First-principles data

MgTe$_{2}$ (110) on top of AlAs (110) was studied in r²SCAN+rVV10, where its separation work equals 0.817 J/m², its minimum interfacial distance equals 2.70 Å and its interfacial dipole energy equals -0.199 eV.

Zr (0001) on top of BaMg$_{2}$Bi$_{2}$ (0001) was studied in r²SCAN+rVV10 (remark: this method failed a lab check: work of separation), where its separation work equals 1.64 J/m².

Within r²SCAN+rVV10, I4/mmm WSi2(110) on R-3m Bi2Te3(0001) (remark: this method failed a lab check: work of separation) is found to have a separation work of 1.38 J/m².

Within r²SCAN+rVV10, F-43m GaSb(111)A on P-421m BaSe3(100) is found to have a separation work of 1.20 J/m², a minimum interfacial distance of 2.38 Å and an interfacial dipole energy of -0.646 eV.

SrBi$_{2}$Ta$_{2}$O$_{9}$ (100) on top of La$_{4}$Ti$_{3}$O$_{12}$ (10-14) was studied in r²SCAN+rVV10, where its separation work equals 1.51 J/m², its minimum interfacial distance equals 2.09 Å and its interfacial dipole energy equals 1.69 eV.

Within r²SCAN+rVV10, cubic CdSe (100) on top of BaSnO$_{3}$ (100), lattice match 3 is found to have a separation work of 1.20 J/m², a minimum interfacial distance of 2.36 Å and an interfacial dipole energy of 0.465 eV.

Within r²SCAN+rVV10, P21/m ZrSe3(001) on P42/nmc ZrO2(001) is found to have a separation work of 0.362 J/m², a minimum interfacial distance of 3.21 Å and an interfacial dipole energy of -0.477 eV.

Within r²SCAN+rVV10, TbAsO$_{4}$ (110) on top of CaSb$_{2}$O$_{6}$ (11-20) is found to have a separation work of 1.32 J/m², a minimum interfacial distance of 2.08 Å and an interfacial dipole energy of 0.665 eV.

Fm-3m NaCl(100) on I23 Bi12SiO20(110) was studied in r²SCAN+rVV10, where its separation work equals 0.293 J/m², its minimum interfacial distance equals 2.38 Å and its interfacial dipole energy equals 0.447 eV.

Within r²SCAN+rVV10, Cu (100) on top of K$_{2}$PtS$_{2}$ (011), lattice match 2 (remark: this method failed a lab check: work of separation) is found to have a separation work of 0.700 J/m².

Rb$_{2}$PtS$_{2}$ (011) on top of trigonal La$_{2}$O$_{3}$ (01-11), lattice match 2 was studied in r²SCAN+rVV10, where its separation work equals 0.399 J/m², its minimum interfacial distance equals 2.74 Å and its interfacial dipole energy equals -0.739 eV.

ScAl$_{3}$ (110) on top of Co$_{2}$MnGa (110) was studied in r²SCAN+rVV10, where its separation work equals 3.69 J/m², its minimum interfacial distance equals 2.36 Å and its work function difference (ScAl$_{3}$ minus Co$_{2}$MnGa) equals -0.684 eV.

Within r²SCAN+rVV10, GaAs (110) on top of Dy$_{2}$O$_{2}$Te (103) is found to have a separation work of 0.631 J/m², a minimum interfacial distance of 1.99 Å and an interfacial dipole energy of 0.793 eV.

Within r²SCAN+rVV10, TiN (100) on top of Ir$_{4}$Si$_{5}$ (001) is found to have a separation work of 2.12 J/m², a minimum interfacial distance of 1.77 Å and a work function difference (TiN minus Ir$_{4}$Si$_{5}$) of -1.49 eV.

Hf (10-10) on top of Ba$_{2}$ZrS$_{4}$ (001) was studied in r²SCAN+rVV10 (remark: this method failed a lab check: work of separation), where its separation work equals 1.81 J/m².

AlN (10-10) on top of BaAl$_{2}$O$_{4}$ (0001) was studied in r²SCAN+rVV10, where its separation work equals 2.80 J/m², its minimum interfacial distance equals 1.79 Å and its interfacial dipole energy equals 0.776 eV.